DFT results

We ran PBEsol on Ni3Co2Si10 (I4/mmm) and found that its density of states within about 0.4 eV of the Fermi level is 0.179 states/eV per atom, its shear modulus (Hill average) is 80.15 GPa, its Young's modulus (Hill average) is 209.1 GPa, its elastic constant C11 is 301.6 GPa, its elastic constant C12 is 86.34 GPa and its elastic constant C13 is 144.9 GPa.
When Ti4MoRh11 (Amm2) (close pair) is calculated with LDA, the density of states within about 0.4 eV of the Fermi level is 0.852 states/eV per atom.
When Sc2Ag3 (I4/mmm) is calculated with LDA, the density of states within about 0.4 eV of the Fermi level is 0.733 states/eV per atom.
When a neutral Hf-on-Zr antisite (site 2 of 3) in Hf4Zr3C2N5 (P1) (42-atom cell) is calculated with r2SCAN, the density of states within about 0.4 eV of the Fermi level is 0.263 states/eV per atom.